DFT results

CsIBr2 (R-3m), (11-20) surface, 16.1 Å film / WC (remark: doubtful: it includes the strain energy of another functional's geometry) / surface energy σ 0.1 J m⁻²
Sc2Zn3Al (P63/mmc), (10-10) surface, 9.1 Å film / HSE06 (remark: doubtful: it includes the strain energy of another functional's geometry) / surface energy σ 1.4 J m⁻²
F6MoNa (001) surface (Fm-3m, no. 225), 12.6 Å thick / SOGGA (remark: doubtful: it includes the strain energy of another functional's geometry) / surface energy σ 0.1 J m⁻²
CrN6Ti5 (010) surface (C2/m, no. 12), 4.4 Å thick / PBEsol (remark: not the ground state) / surface energy σ 3.1 J m⁻²
SScSe (001) surface (C2/m, no. 12), 15.1 Å thick / PBEsol / surface energy σ 0.4 J m⁻²
TiW3 (010) surface (Immm, no. 71), 4.4 Å thick / HSEsol (remark: doubtful: it includes the strain energy of another functional's geometry) / surface energy σ 3.4 J m⁻²
AuIn2Pd8 (001) surface (Immm, no. 71), 6.0 Å thick / r2SCAN+SOC (remark: doubtful: it includes the strain energy of another functional's geometry) / surface energy σ 1.5 J m⁻²
Au3Cu (10-11) surface (P6_3/mmc, no. 194), 10.1 Å thick / r2SCAN+SOC (remark: doubtful: it includes the strain energy of another functional's geometry) / surface energy σ 1.1 J m⁻²